Sr on GaAs(110) by r2SCAN with HSE06 band edges (remark: this method failed a lab check: a barrier's change between two contacts on one III–V crystal; this method failed a lab check: a barrier's change between two nitrides or other such compounds on Si or Ge) -> n-type Schottky barrier 0.437 eV, p-type Schottky barrier 0.788 eV
Fm-3m Pt(111) on P63/mmc TlInS2(0001) by r2SCAN+rVV10 -> shortest nearest-neighbour distance across the interface 2.67 Å, interface dipole potential step ΔV 1.95 eV
WSi2 contact to Si (001), with Sn segregated at the interface by r²SCAN -> interface energy 1.72 J/m2
Ti3Al (10-10)/AlSb (110) by r2SCAN+rVV10 (remark: this method failed a lab check: work of separation) -> work of interfacial separation 2.14 J/m2
AuSn (0001)/Sr3GaN3 (0001) by r2SCAN+rVV10 -> shortest nearest-neighbour distance across the interface 2.18 Å, interface dipole potential step ΔV 2.28 eV
YSi (001)/tetragonal BaTiO3 (100) by r2SCAN+rVV10 -> shortest nearest-neighbour distance across the interface 2.23 Å, interface dipole potential step ΔV -1.01 eV
Rh (110)/NiSb2 (110) by r2SCAN+rVV10 -> work of interfacial separation 4.11 J/m2, shortest nearest-neighbour distance across the interface 2.64 Å, contact potential difference (CPD) -0.162 eV
BaSe3 (001)/Lu2O3 (100) by r2SCAN+rVV10 -> work of interfacial separation 0.978 J/m2, shortest nearest-neighbour distance across the interface 1.82 Å, interface dipole potential step ΔV 0.654 eV